Q: What does r²SCAN give for Sr3Ag2Ge4 (C2/m)?
A: The mean Bader basin volume (Sr) is 20.2 Å³, the mean Bader basin volume (Ag) is 27.0 Å³ and the mean Bader basin volume (Ge) is 28.9 Å³.

Q: What does r²SCAN give for GaPdSrZn₂ (No. 44)?
A: The mean Bader basin volume (Sr) is 19.0 Å³, the mean Bader basin volume (Pd) is 23.4 Å³, the mean Bader basin volume (Zn) is 18.7 Å³ and the mean Bader basin volume (Ga) is 20.5 Å³.

Q: What does r²SCAN give for Mn₃Pt (No. 194)?
A: The mean Bader basin volume (Mn) is 12.1 Å³ and the mean Bader basin volume (Pt) is 21.9 Å³.

Q: What does r2SCAN+rVV10 give for Ca₂Sb₂Zn (No. 14)?
A: The mean Bader basin volume (Ca) is 15.2 Å³, the mean Bader basin volume (Zn) is 17.9 Å³ and the mean Bader basin volume (Sb) is 45.2 Å³.